Simulation summary

PdNiInSb, film with its surfaces parallel to the (100) planes, thickness: approx. 7 Å, indexing: ordered cell by DFT-PBEsol → workfunction 4.51 eV
In₂AlSb₃ (P3m1), (112̄0) facet, 4.5 Å thick by HSE06@PBE → computed minimum direct energy gap 1.868 eV
ScAlO₃ (R32) by AM05 (remark: doubtful: it includes the strain energy of another functional's geometry) → heat of formation -3.25 eV/atom
AgHF₂ (R3̄m), point defect Fᵢ×, 52 atoms per supercell, pure elements as reference by DFT-PBE → E_f -0.96 eV